When an N atom (in NH2; bonded to 2 H, and to 2 Cu of the surface) of the adsorbed product of the step NH3 → NH2* + H* (NH3 dissociates at a bond to H) on clean Cu(110) (θ = 0.93 nm⁻²) is calculated with r2SCAN ΔSCF on r2SCAN+rVV10 geometries (remark: the product may have lower forms), the BE(N 1s) relative to the Fermi edge with single-line experimental calibration is 397.56 eV.

When a near-interfacial Ge DB with three back bonds to Si in a stack of SiO₂ on strain-relaxed (001) Si₀.₇₅Ge₀.₂₅ (0.5 Å into the Si0.75Ge0.25 from interface 2, total charge +1, reaction: Ge-H + H in a bond of the channel → bare Ge + H2) is calculated with r2SCAN + transition-state theory with a kT/h prefactor (remark: one path at one site in one model; may include a change elsewhere in the stack; the same calculation in HSE06 missed its lab check), the zero-point-corrected log10 of the reverse reaction rate in s⁻¹ at 125 °C is 7.0 and the zero-point-corrected log10 of the reverse reaction rate in s⁻¹ at 400 °C is 9.7.

We ran transition-state theory on RPBE//r2SCAN+rVV10 on the etch step PF3(g) → F (on 1 Si) + PF2 (on 1 Si), with the surface's Si-Si and Si-Si parted, and Si-Si formed (PF3 breaking its P-F bond) on Si(111)-(2×2) adatom and rest-atom structure, clean (lateral cell area of 1.54 nm²) (remark: not checked against measurements; a lower path may exist) and found that its log10 of the reaction rate per free site (s⁻¹) from the gas at 1 Torr and 25 °C is -16.7, its log10 of the reaction rate per free site (s⁻¹) from the gas at 1 Torr and 250 °C is -8.8 and its log10 of the reaction rate per free site (s⁻¹) from the gas at 1 Torr and 600 °C is -4.3.

We ran binary-encounter-Bethe (BEB) theory on G0W0 levels//ωB97X-D3(BJ) on gaseous RhCp(OH2) (name: aqua(cyclopentadienyl)rhodium) (remark: not checked against measurements) and found that its Maxwellian EII rate coefficient at kT_e = 2 eV is 2.8e-15 m³/s, its Maxwellian EII rate coefficient at kT_e = 3 eV is 1.3e-14 m³/s, its Maxwellian EII rate coefficient at kT_e = 5 eV is 5.5e-14 m³/s and its Maxwellian EII rate coefficient at kT_e = 10 eV is 2.1e-13 m³/s.

We ran dielectric-dependent range-separated hybrid r2SCAN on Mo-site La in free-standing 2H-MoSe₂ single layer (remark: a further charge may be stable; a charge is only barely stable) and found that its largest stable q (signed) is 1 e and its stable charge state, min. is -2 e.

We ran LAK on r2SCAN geometries on an O atom (bonded to 1 In, 1 Ga and 2 Zn; 2.95 Å from the defect) at an O vacancy holding one H (charge -1; as H on metal; the missing O was bonded to 2 In and 1 Ga; nearest metals Zn at 1.6 Å, Ga at 1.7 Å, In at 2.3 Å, In at 2.5 Å and In at 3.7 Å) in amorphous In-Ga-Zn oxide (In:Ga:Zn = 1:2:1) (remark: such values missed their lab check; a learned potential made the glass; metals trap two of the electrons, and in HSE06 such forms are almost never as stable as charge +1) and found that its electric quadrupole coupling constant C_Q of the O-17 nucleus is 2.71 MHz.

When an In atom (neighbours O at 2.08, 2.11, 2.14, 2.29, 2.38 and 2.53 Å; nearest metal In at 3.15 Å; 2.24 Å from the defect) at an O vacancy (charge +2; the missing O was bonded to 3 In; nearest metals In at 2.0 Å, In at 2.0 Å, In at 2.2 Å, In at 3.4 Å and In at 3.4 Å) in amorphous In-Zn-O with In:Zn = 2:1 is calculated with DFT (r2SCAN) (remark: such values missed their lab check, which had only other elements; a learned potential made the glass), the ¹¹⁵In NMR quadrupolar coupling parameter C_Q is 213 MHz and the EFG tensor asymmetry is 0.57.

We ran r2SCAN on HSE06 geometries on an Al-on-Hf substitution paired with a W-on-Hf substitution in ordered Hf₀.₅Zr₀.₅O₂ in Pc, monoclinic (polar orthorhombic phase, Hf and Zr in alternate (001) planes, charge -2, spin 3/2, about C1 symmetry, nucleus: O with 1 Zr at 2.11 Å, 1 W at 2.13 Å and 1 Hf at 2.14 Å, 2.13 Å from the atom with the most spin) (remark: in a test radical the isotropic part was over 25% off the all-electron value) and found that its isotropic ¹⁷O hyperfine constant A_iso is -2.04 MHz and its uniaxial hyperfine constant b of the oxygen-17 nucleus (A∥ = a + 2b) is 1.45 MHz.

When an O atom (bonded to 4 Zn; 3.97 Å from the defect) at interstitial H (charge -1; as a hydroxyl; nearest metals Zn at 2.3 Å, Zn at 2.5 Å, Zn at 2.8 Å, Zn at 3.0 Å and Zn at 3.4 Å) in amorphous Ga-Zn oxide (Ga:Zn = 1:5) is calculated with DFT (r2SCAN) (remark: not checked against measurements; a learned potential made the glass; metals trap two of the electrons, and in HSE06 such forms are almost never as stable as charge +1; includes a lasting rearrangement of the glass; without the cell's charged background, about 0.2 eV higher per unit of positive charge; with the core hole its sign may differ), the initial-state chemical shift of the O 1s binding energy from its mean in the defect-free film is 0.27 eV and the defect-induced initial-state shift in the O 1s binding energy of the same atom is 0.01 eV.

We ran harmonic transition-state theory on RPBE//rev-vdW-DF2 on the reaction Co(tmeda)(CH3)Cl* → Co(tmeda)Cl* + CH3* on Co(0001) (tmeda: tetramethylethylenediamine) (remark: only an estimate, as no saddle converged) and found that its 200 °C forward rate constant, log10(k/s⁻¹) is 3.2, its 300 °C forward rate constant, log10(k/s⁻¹) is 4.8 and its 400 °C forward rate constant, log10(k/s⁻¹) is 5.9.

When H₂ on NH-precovered Ir(111) (7.8 NH/nm²) (simulation cell of 1.03 nm² in the surface plane) is calculated with rev-vdW-DF2 (remark: the layer rearranges into a lower form than its reference), the adsorbate H–H bond length is 0.76 Å.

When gaseous PH2(hmds) (name: (bis(trimethylsilyl)amino)phosphine) is calculated with PBE0-D3(BJ)//ωB97X-D3(BJ) (remark: not checked against measurements; the ion is at best metastable), the adiabatic electron affinity (anion is a weakly bound complex of fragments) is -0.35 eV and the anion VDE (anion is a weakly bound complex of fragments) is 2.20 eV.